DFT results

## wurtzite AlN (space group P63mc), tungsten-for-aluminum substitution, charge +2, spin 1/2, about Cs symmetry, nucleus: Al with 4 N at 1.86 to 1.95 Å, 3.21 Å from the atom with the most spin, mean of 2 alike
HSE results
remark: the isotropic part lacks core polarization
²⁷Al isotropic hyperfine coupling constant: 8.91 MHz
b(²⁷Al) = (A∥ − A_iso)/2: 1.07 MHz

## alpha-Al2O3, calcium-for-aluminum substitution next to a hafnium-for-aluminum substitution, charge -1, spin 1/2, about C3 symmetry, nucleus: Al with 6 O at 1.85 to 1.98 Å, 5.12 Å from the atom with the most spin, mean of 3 alike
DD-PBE0 on HSE06 geometries results
remark: the isotropic part lacks core polarization
²⁷Al isotropic hyperfine coupling constant: 1.41 MHz
b(²⁷Al) = (A∥ − A_iso)/2: 0.20 MHz